{"formula": "interstitial O at the Σ5 (310)[001] symmetric tilt grain boundary in CsCl-type NiAl", "case": "1.29 solute atoms per nm²", "xc": "DFT (r2SCAN)", "remark": "not checked against measurements", "most-stable-site segregation energy, bulk NiAl same-site reference, negative when bound [eV]": -2.10}